Simulation summary

According to HSE06 hybrid DFT, Bi12CoTa3O28 (space group P1) has a calculated band gap E_g of 1.4 eV.
According to r2SCAN meta-GGA, Pd₃Zn (space group I4/mmm) has a calculated band gap E_g of 0.0 eV.